Computed values

compound & space group & case & functional & remark & result \\
\hline
zinc blende Al0.75Sc0.25N with O on 6.25% of the anion sites and compensating vacancies on 2.08% of the cation sites & - & stress-free, one quasi-random Al35Sc12N45O3 cell & r²SCAN+rVV10 & - & O effective coordination number 2.8; mean O bond length 1.837 Å \\
substrate-free ultrathin film of anatase-type TiO2 (parent space group I41/amd, (001) orientation, 6 cation layers) & - & 2×2 lateral supercell (A = 57 Å²), top and bottom surfaces each carrying 3 H2O & r²SCAN+rVV10 & not checked against measurements & ⟨q_Bader⟩ of cations in cation layer 1 (surface layer = 1, average of both faces) 2.34 e; ⟨q_Bader⟩ of cations in cation layer 2 (surface layer = 1, average of both faces) 2.36 e; ⟨q_Bader⟩ of cations in cation layer 3 (surface layer = 1, average of both faces) 2.36 e \\
low-density amorphous InGaZnO4 (5.24 g/cm³) & - & O atom (of a hydroxyl; neighbours Zn at 1.95 Å (which has 4 O), Zn at 2.07 Å (4 O), In at 2.35 Å (6 O); H at 0.969 Å; 0.97 Å from the defect) at interstitial H (charge +1; as a hydroxyl; nearest metals Zn at 2.4 Å, Zn at 2.5 Å, In at 2.7 Å, Ga at 3.5 Å and In at 3.6 Å) & r²SCAN with a full core hole & such values missed their lab check; a learned potential made the glass & O K-edge absorption onset shift relative to the same atom without the defect 2.01 eV; O K-edge XANES centroid shift (same atom, with defect minus without) 0.55 eV \\
Al2O3 (amorphous, surface OH: 7.2 nm⁻²) & - & band of the antisymmetric Si-C stretch of CH3 bonded to Si (mixed with the rock of CH3 bonded to Si; 2 modes per cell) at the reacting site after the step O-H* + SiMe3(NMe2) → O-SiMe3* + HNMe2, computational cell 1.1 nm² in area & rev-vdW-DF2 & such values missed their lab check in r2SCAN+rVV10; one small patch, and a learned potential made the glass; the product may have lower forms & harmonic vibrational frequency (intensity-weighted average) 662 cm^-1 \\
reaction Rh(EtCp)* + O* → Rh* + cyclo[C(CH2CH3)(O)CHCHCHCH]* on Rh(111) & - & - & RPBE//rev-vdW-DF2 & this method puts whole depositions too far uphill & reaction energy with each species adsorbed separately 1.65 eV \\
β-Si3N4 & - & Pd at the Si position, spin-polarized, total moment 2 μB at charge state -2 and 1 μB at charge state -3 & r²SCAN + one-dimensional multiphonon theory with HSE06 coupling & one vibration describes it poorly; other routes probably dominate; such values missed their lab check badly, and real capture can be far faster & direct multiphonon hole capture cross-section at room temperature, charge state -3 1.1e-19 cm² \\
(101) face of alpha-cristobalite SiO2 with 2.4 O-bound trimethylsilyl groups and 2.4 OH groups per square nanometre & - & C atom (in C7H6O; bonded to H, O and C, and to C of the surface) of reacted benzaldehyde (turned into C8H9O (with CH3 from the slab, on Si)), θ = 0.61 nm⁻² & r²SCAN ΔSCF on r²SCAN+rVV10 geometries & its lab check passed, but had no case like this; one of several forms of this termination; other products may be lower & C 1s binding energy (referenced to the vacuum level of the adsorbate-free surface, calibrated to one measured line) 291.35 eV \\
Ag & Fm-3m & - & PBEsol on rescaled r²SCAN geometries & not checked against measurements & ballistic conductance per cross-sectional area of the bulk crystal for [111] transport at room temperature 0.881 ×10¹⁵ S/m² \\
solid Os(C7H8)(C6H8) (C7H8 has SMILES Cc1ccccc1, C6H8 has SMILES C1=CCCC=C1) & - & hypothetical molecular crystal isostructural with its ruthenium counterpart, space group P-1, 2 formula units per primitive cell & rev-vdW-DF2 & this method missed its lab check on differences between like compounds; melting and decomposition are ignored; this method overstates metal-organics' vapor pressures, on average over tenfold; this functional's sublimation energies depend on the pseudopotentials & base-10 logarithm of the vapor pressure in Pa at 25 °C -0.9; base-10 logarithm of the vapor pressure in Pa at 50 °C 0.5; base-10 logarithm of the vapor pressure in Pa at 100 °C 2.6; base-10 logarithm of the vapor pressure in Pa at 150 °C 4.2; subl. temp. (VP = 1 mmHg) 361 K \\
Sn-doped t-Hf0.5Zr0.5O2 (P42/nmc, 6.25% Sn on cation sites) & - & film constrained in plane to the (001) net of the polar phase, biaxially strained by -2%, own lowest-energy orientation, alloy modeled by one Hf15Zr15Sn2O64 SQS & DFT (LDA) & the same calculation in r2SCAN+rVV10 missed its lab check & mean static relative permittivity at constant strain 50.6; static dielectric constant ε33 along the film normal (fixed strain, 4-fold axis along the normal) 22.3; ε_min^S (static, smallest principal value) 22.1; intermediate principal value of the clamped static dielectric tensor 59.6; largest principal static εr at constant strain 70.1 \\
gas-phase dissociation SiF2(NHMe)⁺ → SiF(NHMe)⁺ + F & - & - & ωB97M-V//ωB97X-D3(BJ) & not checked against measurements & energy change on dissociation at 0 K 6.25 eV \\
the aqueous cleavage of the Si-H bond of Si(OSiH3)3-H (a cluster model of silicon's native oxide) by H2F3⁻ & - & 3 further explicit waters, etchant at 1 mol/L, associative path & PBE0-D3(BJ)/SMD//B3LYP-D4 & this method missed its lab check & Gibbs free energy of association of the separated reactants into the reactant complex at 25 °C 37.6 kJ/mol; free energy of TS1 with respect to the isolated reactants at 25 °C (Si–F formation with 2 H transfers) 63.2 kJ/mol; free energy of intermediate 1 (adduct) at 25 °C with respect to the separated reactants 47.4 kJ/mol; free energy of the Si–F bond-forming/H-transfer transition state TS2 at 25 °C relative to the reactants at infinite separation 88.4 kJ/mol; Gibbs free energy of the second intermediate (adduct) relative to the separated reactants at 25 °C 63.0 kJ/mol; Gibbs energy of the third transition state relative to the separated reactants (Si-H breaks and 3 H transfers, 25 °C) 86.0 kJ/mol \\
interstitial H near the interface of h-BN on monolayer MoS2 & - & 0.5 Å into the h-BN from interface 1, bonded to 1 N at charge +1, bonded to 1 S at charge -1 & HSE06+D3(BJ) & one site in one model; not converged with the cell's size; this method missed its lab check; includes rebonding & ΔQ = (Σ mi ΔR_i²)^½ between charge states +1 and -1 9.5 amu^½ Å \\
reaction of Si(SiH3)F2-SiH3 (a silicon cluster model) with H3O⁺ in water that hydrolyzes the Si–Si bond & - & microsolvated by 3 additional H2O, c(etchant) = 1 mol/L, direct path without an adduct & PBE0-D3(BJ)/SMD//B3LYP-D4 & this method missed its lab check; probably too high, as the hydronium must stay beside the bond & Gibbs free energy of association of the separated reactants into the reactant complex at 25 °C 37.6 kJ/mol; Gibbs energy of the transition state relative to the separated reactants (Si-O forms, Si-Si breaks and H transfer, 25 °C) 152.2 kJ/mol; relative Gibbs energy of the post-reaction complex (25 °C, separated reactants as zero) -59.0 kJ/mol \\
BuOH adsorbed on bare TiN(100) & - & adsorbed as the whole molecule, 0.86 per square nanometre & r²SCAN+rVV10 & - & shortest bond from adsorbate O to surface Ti 2.28 Å; shortest H-bond distance r(H···N), adsorbate O-H donor 2.23 Å; largest Δr(C–O) upon adsorption 0.013 Å; largest Δr(O–H) upon adsorption 0.012 Å \\
a-In2O3 & - & In atom (bonded to 5 O; 3.64 Å from the defect) at interstitial H (charge +1; as a hydroxyl; nearest metals In at 2.9 Å, In at 2.9 Å, In at 2.9 Å, In at 3.1 Å and In at 3.1 Å) & HSE06 on r²SCAN geometries & such values missed their lab check, which had only other elements; a learned potential made the glass & ¹¹⁵In NMR quadrupolar coupling parameter C_Q 108 MHz \\